Calculated properties

In experiments on GaS (hexagonal, P63/mmc), the formation enthalpy is -209.2 kJ/mol (298 K). According to PBE+D3(BJ), GaS [Fm-3m] has an enthalpy of formation of -0.56 eV atom⁻¹. According to DFT-PBEsol, a nanosheet of scandium vanadium telluride ScVTe10 (under an in-plane biaxial strain of +1.6%) has a net spin moment of 0.06 μ_B/atom. According to DFT (LDA), the strontium titanium tantalum oxide Sr2TiTaO6 [P4/mmm, #123] has a density of electronic states g(E) within roughly 0.2 eV on either side of the Fermi level of 0.194 states/eV per atom. According to DFT (LDA), As2O5 [Fdd2] (+1.2% biaxial strain in the (100) plane) has an E_strained − E_unstrained of 0.754 meV per atom and a ⟨σ∥⟩ (tension positive) of 0.705 GPa. According to vdW-DF-cx, the indium aluminum oxide InAlO3 [C2/m, #12] has a computed band gap of 1.87 eV. According to DFT-PBE, the magnesium cadmium zinc oxide MgCd3Zn3O7 [Cm, #8] (uniaxial strain ∥ [001]: -1.6%) has a maximum distance from Zn to its first-shell neighbors of 2.028 Å and an avg. transverse strain εT of 0.503 %. According to Stillinger-Weber (force field), ordered ZnSe0.5Te0.5 [P2, #3] (remark: doubtful: it relaxed to a cell whose proportions differ from the given one's by over 8%) has an average volume per atom of 24.3 Å³/atom. At the DFT-PBE level, a nanosheet of In6TeSSe4 (uniaxial strain εyy = +1.6%, y in-plane and ⊥ shortest lattice vector) (remark: doubtful) shows an electron affinity χ of 4.47 eV. At the MACE-MPA-0 (machine-learned potential) level, GaAl3O6 [R-3] (R-3 order with 12% unlike pairs) shows an energy relative to the R3 ordering of 2.714 meV per atom. According to PET-MAD-S 1.6+D3(BJ) (machine-learned potential), ordered AgCl0.25I0.75 [P3m1, #156] (uniaxial strain ∥ [11-20]: -1%) has an E_strained − E_unstrained of 0.172 meV per atom and a uniaxial stress (tension positive) of -0.181 GPa. According to DFT (LDA), Fe2PtMn9 intermetallic [P4/mmm, #123] (at the lattice parameters of Fe2PtNi9) (remark: doubtful) has a density of electronic states g(E) within roughly 0.4 eV on either side of the Fermi level of 1.480 states/eV per atom. At the PET-MAD-S 1.6+D3(BJ) (machine-learned potential) level, AuAlSSe [Cc, #9] shows an average volume per atom of 22.3 Å³/atom. At the DFT-HSE06 level, a nanosheet of GeSb2Te4 shows a computed lowest direct bandgap of 0.878 eV. At the SCAN level, the lanthanum gadolinium oxide La3GdO6 [P3m1, #156] shows a largest atomic spin magnetic moment of 6.836 μ_B. At the PET-OMat-S (machine-learned potential) level, AgAl intermetallic [R-3m, #166] shows an average volume per atom of 16.9 Å³/atom. According to GFN1-xTB (tight binding), HfTi3N4 [P4/mmm] (+1.5% biaxial strain in the (100) plane) has an average volume per atom of 9.6 Å³/atom. At the DFT (LDA) level, WTi2VS8 [Cmm2] (+1.2% biaxial strain in the (001) plane) shows an average volume per atom of 18.1 Å³/atom. At the GW (G0W0@PBEsol) level, MgS [P63mc] shows a computed band gap of 5.01 eV. At the optB88-vdW level, Co2Pt3PdNi2 [Pmm2] (-1% biaxial strain in the (100) plane) shows a density of electronic states g(E) within roughly 0.2 eV on either side of the Fermi level of 1.476 states/eV per atom, a spin polarisation of the electronic states near the Fermi level of -66.92 % and a largest atomic spin magnetic moment of 1.861 μ_B. According to DFT-PBE, the hafnium tungsten molybdenum carbide HfW2Mo3C6 [P3m1, #156] has an average volume per atom of 10.8 Å³/atom. At the DFT-PBE level, tetragonal PbTiO3 [P4mm, #99] (under biaxial strain of -3.6% in the (001) plane) (remark: doubtful: it relaxed to a cell whose proportions differ from the given one's by over 8%) shows an E_strained − E_unstrained of 20.62 meV per atom and a ⟨σ∥⟩ (tension positive) of -6.660 GPa. According to DFT-PBEsol, the rubidium selenide Rb2Se3 [Cmc21, #36] (uniaxial strain ∥ [010]: -2.25%) has a maximum distance from Rb to its first-shell neighbors of 3.892 Å and an avg. transverse strain εT of 0.687 %. According to PBE+D3(BJ), the titanium molybdenum vanadium telluride TiMo2VTe8 [Pm, #6] (under biaxial strain of -2.4% in the (001) plane) has an average volume per atom of 23.3 Å³/atom. At the DFT-PBEsol level, TaSnS3Te [P3m1, #156] (remark: doubtful: it includes the strain energy of another functional's geometry) shows an enthalpy of formation of -0.45 eV atom⁻¹.